Formula; Space group; Case; Functional; Remark; Result
ordered Mg0.6Cd0.2Zn0.2Se0.2Te0.8; Cm, monoclinic; -; DFT-r2SCAN; -; "lowest optical-branch frequency at the BZ center (negative for an imaginary mode) 33.94 cm-1; ε_∞ (isotropic average) 5.775; orientationally averaged refractive index in the long-wavelength limit 2.403"
WNb2O6; C222, orthorhombic; -; MACE-MPA-0 (machine-learned potential); -; lowest optical-branch frequency at the BZ center (negative for an imaginary mode) 41.38 cm-1
Pt2Cu4Al9; P-3m1, trigonal; -; EAM (force field); doubtful: it relaxed to a cell whose proportions differ from the given one's by over 8%; lowest optical-branch frequency at the BZ center (negative for an imaginary mode) 27.61 cm-1
Cs3SO4F; P-43m, cubic; -; SevenNet-l3i5 (machine-learned potential); -; lowest optical-branch frequency at the BZ center (negative for an imaginary mode) 22.82 cm-1
Au4AgGa; Cmmm, orthorhombic; -; DFT-PBEsol; -; lowest optical-branch frequency at the BZ center (negative for an imaginary mode) 56.87 cm-1
CoNiAl2; Fm-3m; -; PET-OMat-S (machine-learned potential); -; lowest optical-branch frequency at the BZ center (negative for an imaginary mode) 190.3 cm-1
UPt4Ag; F-43m, cubic; -; PET-OMat-S (machine-learned potential); -; lowest optical-branch frequency at the BZ center (negative for an imaginary mode) 29.03 cm-1
ordered Hf0.25Ti0.75C; Pmmm, orthorhombic; -; PET-MAD-S 1.6 (machine-learned potential); -; lowest optical-branch frequency at the BZ center (negative for an imaginary mode) -306.4 cm-1
ZnSi2O5; C2/c, monoclinic; -; rigid-ion Morse (force field); -; lowest optical-branch frequency at the BZ center (negative for an imaginary mode) -26.31 cm-1
C4H11NO2Te; Pmn21, orthorhombic; at 3 GPa; rVV10; -; lowest optical-branch frequency at the BZ center (negative for an imaginary mode) 53.23 cm-1
Ga3AlBAs5; R3m; -; PET-OMat-S (machine-learned potential); -; lowest optical-branch frequency at the BZ center (negative for an imaginary mode) 44.72 cm-1
CaCuZnGe2; I-4m2, tetragonal; -; DFT-PBEsol; -; lowest optical-branch frequency at the BZ center (negative for an imaginary mode) 49.23 cm-1